{"formula": "Ti₂CoIr₉", "sg": "P4/mmm, #123", "xc": "r²SCAN + SOC", "magnetic anisotropy energy density [MJ/m³]": 3.02, "magnetocrystalline anisotropy (MCA) [meV per magnetic atom]": 3.2}
{"formula": "ZnScNpO₆", "sg": "P3̄1c, #163", "xc": "r²SCAN", "closest Np–O contact distance [Å]": 2.02, "closest Zn–O contact distance [Å]": 2.10, "closest Sc–O contact distance [Å]": 2.13}
{"formula": "NaH3Se2O6", "sg": "P21/c", "xc": "r²SCAN", "convex hull distance ΔE_hull [meV atom⁻¹]": 28, "E_coh per atom [eV/atom]": 3.57, "calculated density [g/cc]": 3.25, "experiment": "density 3.18 g/cm³ (298 K, X-ray density, X-ray diffraction)"}
{"formula": "NaLi₂LaAs₂", "sg": "P3̄m1, #164", "xc": "r²SCAN", "electric field gradient Vzz at As [×10²¹ V/m²]": 1.57, "electric field gradient asymmetry η at the arsenic nucleus": 0.00, "As quadrupolar coupling magnitude [MHz]": 11.8, "highest NQR transition frequency for As [MHz]": 5.89}
{"formula": "AgZnInF₆", "sg": "P3̄1c, #163", "xc": "r²SCAN", "slope of Eg versus pressure [meV/GPa]": -95.9, "calculated band-gap deformation potential dE_g/d ln V [eV]": 3.97, "calculated slope of the minimum direct gap vs. ln(V/V0) [eV]": 3.97, "bulk modulus under hydrostatic loading [GPa]": 41.4}
{"formula": "YCo₂AlC", "sg": "Cmcm, #63", "xc": "r²SCAN", "Im ε_inter at ħω = 0.5 eV": 46, "Im ε_inter at ħω = 0.75 eV": 32, "Im ε_inter at ħω = 1 eV": 26, "Im ε_inter at ħω = 1.25 eV": 23, "Im ε_inter at ħω = 1.5 eV": 20, "Im ε_inter at ħω = 2 eV": 19}
{"formula": "WMo15", "sg": "Cmmm", "xc": "r²SCAN", "real dielectric function ε1(633 nm)": 3.9, "ε″(633 nm)": 32}
{"formula": "LaRh₂O₆", "sg": "P3̄1m, #162", "xc": "r²SCAN", "magnetic moment [μB/atom]": 0.00}
{"formula": "Ba₂Te₂S₅", "sg": "P1̄, #2", "xc": "r²SCAN+rVV10", "second-order elastic constant C44 [GPa]": 12.5, "second-order elastic constant C55 [GPa]": 7.7, "second-order elastic constant C66 [GPa]": 20.8, "second-order elastic constant C14 [GPa]": 4.7, "second-order elastic constant C15 [GPa]": 7.4, "second-order elastic constant C16 [GPa]": -5.0}
{"formula": "BaAg₂NpBr₈", "sg": "P1̄, #2", "xc": "r²SCAN+rVV10", "ΔHf [eV/atom]": -1.41}
{"formula": "Nb2RhPd", "sg": "P4/mmm", "xc": "r²SCAN", "V/N [Å³/atom]": 15.8}
{"formula": "SrAu₂ZnSi", "sg": "I4̄m2, #119", "xc": "r²SCAN", "optical absorption per unit volume of a small spherical particle in water between 400 and 700 nm [μm²/μm³]": 15, "optical absorption per unit volume of a small spherical particle in water between 700 and 1350 nm [μm²/μm³]": 5.1}
{"formula": "SrLaFeO₄", "sg": "I4mm, #107", "xc": "r²SCAN+U", "B0 [GPa]": 151}
{"formula": "IrZnGe₂", "sg": "Cmcm, #63", "xc": "r²SCAN", "R(450 nm) [%]": 46, "R(550 nm) [%]": 50, "R(633 nm) [%]": 48, "R(650 nm) [%]": 48}
{"formula": "Ba₄Ru₃PoO₁₂", "sg": "C2/m, #12", "xc": "r²SCAN", "ΔHf [eV/atom]": -2.01}
{"formula": "Mn₁₂O₅F₁₉", "sg": "P1, #1", "xc": "r²SCAN+U", "electronic density of states at the Fermi level N(EF) [per eV per atom]": 0.22}
{"formula": "GdSi2", "sg": "P6/mmm", "xc": "r²SCAN", "electric field gradient Vzz at Gd [×10²¹ V/m²]": -3.35, "electric field gradient asymmetry η at the gadolinium nucleus": 0.00, "Gd quadrupolar coupling magnitude [MHz]": 103, "highest NQR transition frequency for Gd [MHz]": 51.5, "electric field gradient Vzz at Si [×10²¹ V/m²]": -2.19, "electric field gradient asymmetry η at the silicon nucleus": 0.00}
{"formula": "Pt2Cu5Ge", "sg": "Pbam", "xc": "r²SCAN", "hyperbolic bandwidth [eV]": 0.00, "average imaginary part of the interband relative permittivity (800–2500 nm)": 49}
{"formula": "Sn₆TaOF₁₅", "sg": "Cc, #9", "xc": "r²SCAN", "electric field gradient Vzz at Ta [×10²¹ V/m²]": -15.3, "electric field gradient asymmetry η at the tantalum nucleus": 0.24, "Ta quadrupolar coupling magnitude [MHz]": 1173, "highest NQR transition frequency for Ta [MHz]": 250, "electric field gradient Vzz at O [×10²¹ V/m²]": 2.70, "electric field gradient asymmetry η at the oxygen nucleus": 0.56}
{"formula": "TiNb₂Si₆", "sg": "C222, #21", "xc": "r²SCAN", "average imaginary part of the interband relative permittivity (800–2500 nm)": 20}
{"formula": "Cu₅AuGe", "sg": "Cmmm, #65", "xc": "r²SCAN", "hyperbolic bandwidth [eV]": 0.00, "average imaginary part of the interband relative permittivity (800–2500 nm)": 38}
{"formula": "NaMnF4", "sg": "P21/c", "xc": "r²SCAN+U shifted to the HSE06 gap", "long-wavelength limit of the optical refractive index n∞": 1.51, "electronic part of the relative permittivity (εel)": 2.28, "refractive index at a wavelength of 589 nm": 1.53, "birefringence in the long-wavelength limit": 0.048, "birefringence Δn at 589 nm": 0.044, "Abbe number Vd": 26}
{"formula": "Cu₆AuZn₂", "sg": "C2/m, #12", "xc": "r²SCAN", "B0 [GPa]": 149}
{"formula": "Sr₄SnAt₄", "sg": "C2/m, #12", "case": "119Sn nuclear gamma resonance (NGR) spectrum", "xc": "r²SCAN+rVV10", "Sn isomer shift δ (vs. CaSnO₃ or SnO₂) [mm/s]": 1.86, "quadrupole splitting ΔEQ of Sn [mm/s]": 0.31, "electric field gradient Vzz at Sn [×10²¹ V/m²]": -3.40, "electric field gradient asymmetry η at the tin nucleus": 0.82}
{"formula": "K4Ag3Br10", "sg": "I4/mmm", "xc": "r²SCAN+rVV10", "Im ε_inter at ħω = 0.5 eV": 23, "Im ε_inter at ħω = 0.75 eV": 14, "Im ε_inter at ħω = 1 eV": 4.7, "Im ε_inter at ħω = 1.25 eV": 2.4, "Im ε_inter at ħω = 1.5 eV": 2.1, "Im ε_inter at ħω = 2 eV": 1.2}
{"formula": "LiCuO₂", "sg": "C2/m, #12", "xc": "r²SCAN", "electron density-of-states effective mass [m_0]": 2.2, "conduction-band effective DOS at 300 K [cm⁻³]": 8e+19, "hole effective mass [m_0]": 2.4, "DOS effective mass m*_DOS (holes) [m_0]": 6.2, "effective density of states in the valence band at 300 K [cm⁻³]": 3.9e+20, "energy separation ΔE to the next valence band [eV]": 0.73}
{"formula": "K4PdPtAs2", "sg": "C2/m", "xc": "r²SCAN+rVV10", "V/N [Å³/atom]": 26.9}
{"formula": "InCrBr₃", "sg": "P2₁/c, #14", "xc": "r²SCAN+U+rVV10", "B0 [GPa]": 19}
{"formula": "Na₃La₂AcSe₆", "sg": "C2/m, #12", "xc": "r²SCAN+rVV10", "CBM effective mass [m_0]": 0.59}
{"formula": "Ba₂Ru₂Ge₂N", "sg": "C2/m, #12", "xc": "r²SCAN", "mean Bader charge on barium atoms [e]": 1.27, "mean Bader charge on ruthenium atoms [e]": -0.18, "mean Bader charge on germanium atoms [e]": -0.50, "mean Bader charge on nitrogen atoms [e]": -1.17}
{"formula": "La₆CoNiAg₂", "sg": "R3̄, #148", "xc": "r²SCAN", "lightness (L*)": 79, "a* value": 0.00, "CIELAB yellow-blue coordinate b*": 8, "colour coordinate C* (CIELAB)": 8}
{"formula": "CsCu₂Sc₃Te₆", "sg": "C2/m, #12", "xc": "r²SCAN+rVV10", "V/N [Å³/atom]": 29.0}